Task: estimate the PBEsol result for Li2Ga2S3Se (space group C2) (remark: without LO-TO splitting).
Answer: ω_max(Γ) 379 cm⁻¹